Compound, Space group, Case, Theory, Result
Li5Zn2GaN4, I-4, -, DFT-r2SCAN, K0 118 GPa
Zr3NiN, Cmcm, -, DFT-r2SCAN, formation energy -1.0 eV per atom
AcS (100) surface, Fm-3m, -, r2SCAN+rVV10, WF 1.8 eV
Y8Th4Co5Al (010) surface, Immm, -, DFT-r2SCAN, "r2SCAN E_ads(CH4, molecular) -0.14 eV"
Sn3WO6, C2/c, -, DFT-r2SCAN, net magnetic moment μ 0.0 μB/atom
TaNi2Ru, Cmcm, -, DFT-PBEsol, formation energy -0.3 eV per atom
Bi3Zr2Te4, P-3, -, r2SCAN+rVV10, mean surface energy of the equilibrium morphology 0.33 J/m²; percentage of total facet area from the dominant form in the equilibrium morphology 53 %; equilibrium morphology flatness 2.86; equilibrium crystal shape (ECS) elongation 1; equilibrium crystal shape (ECS) sphericity Ψ 0.78; 5 nm particle formation energy -0.538 eV per atom
AuTaN2, R-3m, -, DFT-r2SCAN, formation energy -0.6 eV per atom
RbZn2VMoO8, P2_1/c, -, DFT-r2SCAN, volume per atom 18 Å^3/atom
(C16H17ONTe)(C16H17O2N), P1, (001) surface, r2SCAN+D4, surface energy 0.1 J/m²
La2(O2)3, R-3c, -, DFT-r2SCAN, K0 108 GPa
CdAlSbS, R3m, -, HSE06+D3, formation energy -0.5 eV per atom